* HfZr3P4 (space group P-3m1): vdW-DF (remark: doubtful: it includes the strain energy of another functional's geometry) E_form -1.37 eV atom⁻¹
* Ni9AlSn2 (space group I4/mmm), I4/mmm order with 56% unlike pairs: GAM (remark: doubtful: it includes the strain energy of another functional's geometry) E_form -0.33 eV atom⁻¹
* C10H12Cl2CuN4O2 (space group P-1): HSE06+D3(BJ) (remark: doubtful: it includes the strain energy of another functional's geometry) E_form -0.21 eV atom⁻¹
* Rb2Ag2HfSe4 (space group C222): rMS-RPBEl E_form -0.97 eV atom⁻¹
* Pt4Cu3Al (space group I4/mmm): PBEsol E_form -0.44 eV atom⁻¹
* In2Ga3Sb5 (space group Cm): HSE06 E_form -0.23 eV atom⁻¹
* MnNi12Ag3 (space group P4/mmm): PBEsol E_form 0.15 eV atom⁻¹
* Hf2FePdP2 (space group P-4m2): PET-OMat-S (machine-learned potential) E_form -0.78 eV atom⁻¹
* MnFe2CoNi (space group P4mm): PET-OMat-S (machine-learned potential) E_form 0.01 eV atom⁻¹
* IrO3 (space group R-3c): PBEsol E_form -0.63 eV atom⁻¹
* Y4Co2Sn5 (space group C2/m): SevenNet-0 (machine-learned potential) E_form -0.64 eV atom⁻¹
* Ta3Ru3Cu4 (space group P3m1): r²SCAN-L (remark: doubtful: it includes the strain energy of another functional's geometry) E_form 0.26 eV atom⁻¹
* KNa2P (space group Pmmn): r2SCAN E_form -0.41 eV atom⁻¹
* Y2NiO4 (space group I4/mmm): HSE06 E_form -2.87 eV atom⁻¹
* Sc3VO6 (space group R3): WC (remark: doubtful: it includes the strain energy of another functional's geometry) E_form -3.44 eV atom⁻¹
* LaCoGa5 (space group P4/mmm): r2SCAN E_form -0.41 eV atom⁻¹